DFT results

| crystal | space group | system | method | remark | result |
|---|---|---|---|---|---|
| MgO | Fm-3m | Hg on Mg's site, net spin 1 μB at charge +1 and 0 μB at charge 0 | DD-r2SCAN | such barriers missed their lab check, and real ones can be far lower | classical barrier for hole capture at charge state 0 (configuration-coordinate diagram) 0.18 eV; Marcus barrier for hole capture in charge state 0 0.11 eV |
| the gas-phase protolysis Al(CH3CH(CH3)O)(CH3)Cl + HCl → Al(CH3CH(CH3)O)Cl2 + CH4 | - | - | transition-state theory with Eckart tunneling on ωB97M-V//ωB97X-D3(BJ) | this method missed its lab check on rates | log₁₀ of the rate coefficient in cm³ molecule⁻¹ s⁻¹ at 100 °C in the high-pressure limit -16.3; log₁₀ of the rate coefficient in cm³ molecule⁻¹ s⁻¹ at 200 °C in the high-pressure limit -15.7; log₁₀ of the rate coefficient in cm³ molecule⁻¹ s⁻¹ at 300 °C in the high-pressure limit -15.3; log₁₀ of the rate coefficient in cm³ molecule⁻¹ s⁻¹ at 400 °C in the high-pressure limit -14.9 |
| substitutionally In-doped w-CdSe (P6₃mc), In_Cd at 2.78% site fraction of the Cd sublattice, 4.9×10²⁰ cm⁻³ | - | periodic array of neutral dopants, at the undoped r2SCAN+rVV10 lattice, no spin-orbit coupling | TASK on r2SCAN geometries | not checked against measurements | dopant-induced VB edge shift (host-core reference) -0.028 eV; VBM spectral weight 98 %; In contribution to the valence band maximum 0.1 %; conduction-band shift ΔEc relative to the undoped crystal, aligned at the host cores -0.142 eV; conduction-band-edge spectral weight after doping 94 %; indium character of the conduction band edge 6.5 % |
| HfF4 (100) | - | ligand transfer F* + HI → I* + HF, which hands I to a top Hf atom (originally bonded to 6 F), 1.52 nm² cell | r2SCAN+rVV10 | - | zero-point energy correction to the activation barrier, relative to the adsorbed state -0.06 eV; zero-point energy correction to the transition-state energy, relative to the separated reactants 0.00 eV; ZPE correction to the adsorption energy before reaction 0.06 eV; ZPE(separated products) − ZPE(separated reactants) 0.07 eV |
| Ge(100)-(2×1), with one H on each dimer atom, after replacing 0.8 H per nm² by Cl | - | reaction H(surface) + 1/2 Cl2(g) → Cl(surface) + 1/2 H2(g), 1.28 nm² cell | rev-vdW-DF2//r2SCAN+rVV10 | r2SCAN+rVV10 missed its lab check on metals | mean energy of reaction for building up this coverage from zero -1.57 eV |
| dissociation of adsorbed Cp into adsorbed cyclo[CCHCHCHCH] and an adsorbed H atom on Rh(100) | - | - | rev-vdW-DF2 | - | TS C···H distance (bond cleavage) 1.68 angstrom; magnitude of the TS imaginary frequency with the slab atoms held fixed 774 cm^-1; Q_ads^TS (Bader, net) -0.27 e; ΔE_ZPE‡ for the forward reaction -0.17 eV |
| O-vacancy center near the dielectric/semiconductor interface of HfO2/SiO2/s-Si0.75Ge0.25(001) (strained to Si) | - | 2.6 Å into the amorphous SiO2 from interface 1, the upper (001) face of Si0.75Ge0.25 against SiO2, total charge 0, reaction: among the atoms of Si-Si + HF, a step that breaks F-H and forms Hf-O, O-Hf, Si-H and Si-F | r2SCAN+rVV10 | one path at one site in one model; a more direct path may be much lower; not checked against measurements | saddle-point energy relative to the neutral site and HF at infinite separation 0.75 eV |
| Ta | Im-3m | Ga on Ta's site | PBEsol | this method missed its lab check | V_rel -2.5 Å^3; dE_f/dε for biaxial strain in the (110) plane, tension positive 31 meV/%; dE_f/dε (uniaxial stress ∥ [100], tensile ε > 0) 8 meV/% |
| Nd:ZrO2 in the antipolar Pbca phase, 6.25 cation% Nd, with compensating V_O on 1.56% of O sites | - | clamped to the polar phase's (111) plane at -2% biaxial strain, in its own lowest orientation, one quasi-random Zr30Nd2O63 cell | PBEsol | not checked against measurements | pseudocubic lattice parameter, shortest axis 5.013 angstrom; length of the middle pseudocubic axis 5.071 angstrom; maximum pseudocubic lattice parameter 5.233 angstrom |
| Si0.5Ge0.5(100)-(2×1), with one F on each dimer atom | - | etch step (*Ge)(*GeF)(*Si)SiF + F(g) → (*Ge)(*GeF)SiF2 + *Si• (F• breaking the Si-Si back bond), at a site where one Si atom starts bonded to F at 1.59, Si at 2.36, Ge at 2.39, Ge at 2.47 Å, 1.22 nm² cell | r2SCAN+rVV10 | this method missed its lab check on barriers; a barrierless path may exist; a structure isn't fully relaxed; its electronic state is in doubt; one random arrangement of the alloy; semilocal DFT tends to lower or remove radicals' barriers; the etchant has already bound at the start; the saddle covers only part of the step; the saddle may be that of another motion | activation energy of the reverse reaction 0.89 eV |
| (Mg, Ti)-codoped w-AlN with Mg on 16.7% and Ti on 16.7% of cation sites | - | (0001) film at -3% biaxial strain, one quasi-random Al32Mg8Ti8N48 cell, uniform polarization reversal through the layered hexagonal structure | HSE06 on r2SCAN+rVV10 geometries | not checked against measurements | polarization reversal barrier 495.0 meV per formula unit |
| polar orthorhombic (Pca21) Hf0.5Zr0.5O2 with La on 6.25% of the cation sites and W on 3.12% of the cation sites | - | stress-free, one quasi-random Zr15Hf14La2WO64 cell, single domain, axis 1 the long one and 3 along the polarization as counted from fluorite | LDA | not checked against measurements | elastic stiffness C44 86 GPa; elastic stiffness C55 86 GPa; elastic stiffness C66 122 GPa |
| reactant complex of the gas-phase abstraction Ir(Me-amd)(CO)2 + CH3 → Ir(CH3NC(CH3)NCH2)(CO)2 + CH4 | - | doublet; Me-amd: N,N'-dimethylacetamidinate | r2SCAN-D4//ωB97X-D3(BJ) | not checked against measurements | enthalpy change from the free reactants at 298 K -6.0 kJ mol⁻¹ |
| Nb_2 cluster on TiN(111) with NH at 100% of the next-layer N sites | - | lowest flat-lying form | r2SCAN+rVV10 | an idealized termination | shortest Nb-Nb internuclear distance in the cluster 2.72 angstrom; d_min to surface N 1.99 angstrom; Σq_Bader over the cluster atoms 2.11 e; cluster net spin magnetic moment from Hirshfeld analysis 1.0 μB; cluster–support adhesion energy, E_adh (gas-phase cluster fixed in the adsorbed geometry as reference, positive for binding) 7.35 eV |
| an extra Cl atom in amorphous W2N | - | in one cell, at the most stable site, with nearby atoms W 2.54, W 2.56, W 2.63, N 2.79, N 2.82, W 3.00, W 3.13, W 3.17 Å away | r2SCAN | a most stable site has a host atom moved to another place, and a lower one may have been missed; a learned potential made the glass | lowest of the three Cl vibrational frequencies with host atoms fixed 190 cm^-1; frozen-host Cl vibrational frequency ν2 (second of three in ascending order) 200 cm^-1; wavenumber of the highest of three localised chlorine modes in a rigid host 273 cm^-1 |
| CuAu-I ordered In0.5Ga0.5As | P-4m2, #115 | v_Ga–Si_In, In and Ga in alternate (001) planes (the real alloy is mostly random), charge -2, C1 symmetry, local vibrational mode: the highest of 3 | r2SCAN | - | Δω_harm (²⁸Si→³⁰Si at defect Si) -10.5 cm^-1 |